Simulation summary

Formula & Space group & Method & Result \\
\hline
Ca$_{3}$Ga$_{8}$Al$_{3}$ & Immm, No. 71 & DFT (r2SCAN) & ε$_{2}$ at 3 eV excluding the intraband (Drude) term 19; ε$_{2}$ at 5 eV excluding the intraband (Drude) term 5.0 \\
Sc$_{2}$CuGa$_{3}$ & Pmm2, No. 25 & DFT (r2SCAN) & ε$_{2}$ at 3 eV excluding the intraband (Drude) term 14; ε$_{2}$ at 5 eV excluding the intraband (Drude) term 12 \\
Sr2NiAuAs2 & P-6m2 & DFT (r2SCAN) & ε$_{2}$ at 0.5 eV excluding the intraband (Drude) term 7.8; ε$_{2}$ at 0.75 eV excluding the intraband (Drude) term 12; ε$_{2}$ at 1 eV excluding the intraband (Drude) term 9.8; ε$_{2}$ at 1.25 eV excluding the intraband (Drude) term 11; ε$_{2}$ at 1.5 eV excluding the intraband (Drude) term 10; ε$_{2}$ at 2 eV excluding the intraband (Drude) term 7.3 \\
ScRh4Sn2 & R-3m & DFT (r2SCAN) & ε$_{2}$ at 3 eV excluding the intraband (Drude) term 17; ε$_{2}$ at 5 eV excluding the intraband (Drude) term 7.4 \\
TlCuPaS$_{4}$ & P2$_{1}$/m, No. 11 & DFT (r2SCAN) & ε$_{2}$ at 0.5 eV excluding the intraband (Drude) term 0.00; ε$_{2}$ at 0.75 eV excluding the intraband (Drude) term 0.70; ε$_{2}$ at 1 eV excluding the intraband (Drude) term 3.0; ε$_{2}$ at 1.25 eV excluding the intraband (Drude) term 2.9; ε$_{2}$ at 1.5 eV excluding the intraband (Drude) term 5.6; ε$_{2}$ at 2 eV excluding the intraband (Drude) term 11 \\
YPt$_{2}$Ag & I4/mmm, No. 139 & DFT (r2SCAN) & ε$_{2}$ at 3 eV excluding the intraband (Drude) term 13; ε$_{2}$ at 5 eV excluding the intraband (Drude) term 7.6 \\
Cu$_{3}$TiSe$_{4}$ & P$\bar{4}$3m, No. 215 & DFT (r2SCAN) & ε$_{2}$ at 3 eV excluding the intraband (Drude) term 6.9; ε$_{2}$ at 5 eV excluding the intraband (Drude) term 3.1 \\
Ru$_{5}$GaAl$_{6}$ & Immm, No. 71 & DFT (r2SCAN) & ε$_{2}$ at 3 eV excluding the intraband (Drude) term 11; ε$_{2}$ at 5 eV excluding the intraband (Drude) term 7.6 \\